Formula; Space group; System; Method; Remark; Result; experimental value
bismuth metasilicate; Cmc21; -; DFT-LDA; doubtful: it includes the strain energy of another functional's geometry; formation enthalpy -2.2 eV atom⁻¹; -
V8Rh; I4/mmm; -1.2% uniaxial strain along [001]; HSE; -; calculated Eg 0.0 eV; -
Al4ZnAs4S; R3m; using the ZnGa4As4S cell parameters; HSE; -; calculated Eg 2.1 eV; -
Bi2TiHf3P2; P3m1; -; SevenNet-l3i5 (machine-learned potential); -; "isotropic shear modulus μ (Hill approximation) 44.25 GPa; VRH Young's modulus 115.9 GPa; C11 150.0 GPa; C12 70.99 GPa; C13 84.98 GPa; C33 133.5 GPa"; -
LaWO4; Cmmm; -; GGA-PBEsol; doubtful: a missing or small moment may come from starting with too little spin, or none; DOS within ~0.2 eV of EF 0.384 states/eV per atom; -
CdZnHg2Se3Te; Cm; -; MS-B86bl; -; calculated Eg 0.0 eV; -
SrMn2Sb2; P-3m1; +1% biaxial strain in the (0001) plane; r²SCAN; "not the ground state; doubtful: it relaxed to a cell whose proportions differ from the given one's by over 8%"; "DOS within ~0.2 eV of EF 0.208 states/eV per atom; spin polarisation of the electronic states near the Fermi level -57.89 %; largest atomic spin magnetic moment 4.597 μ_B; E_strained − E_unstrained 1.699 meV/atom; average in-plane stress (σxx + σyy)/2 (tensile > 0) 0.922 GPa"; -
Na2FrAsTe4; I-42m; -; r²SCAN; -; "ρ_calc 4.353 g cm⁻³; mean distance to the closest neighbouring atom 2.887 Å; unit-cell parameter a 8.200 Å; lattice constant c 9.693 Å; mean radius of the first coordination shell around the tellurium site 2.568 Å"; -
Au5Nb; P2/m; -; HSE; -; volume 18 Å³ per atom; -
B20 nickel monosilicide; -; -; r²SCAN; -; "DOS within ~0.2 eV of EF 0.312 states/eV per atom; isotropic shear modulus μ (Hill approximation) 50.86 GPa; VRH Young's modulus 140.8 GPa; C11 241.8 GPa; C12 182.8 GPa; C44 73.21 GPa"; NiSi (Pnma): Young's modulus 132 GPa (average for polycrystalline thin film)
Y2ScRh3Ni3In3; Imm2; -; SevenNet-l3i5 (machine-learned potential); -; θD^el 234.7 K; -
WRuPtNi; I-4m2; -; optB86b-vdW; -; volume 14 Å³ per atom; -
Mg2BaSb2; P-3m1; -; HSE; -; calculated Eg 1.4 eV; -
Ga2CrS4; P-3m1; -1.5% (0001) biaxial strain; DFT-LDA; -; net magnetic moment μ 0.4 Bohr magnetons per atom; -
Mg3Te2S; Cc; under an applied pressure of 1.5 GPa; HSE06+BSE; -; n at 589 nm including e–h interaction 2.583; -
SrPd2In; P63/mmc; +1% uniaxial strain along [11-20], other dimensions held; HSEsol; -; calculated Eg 0.0 eV; -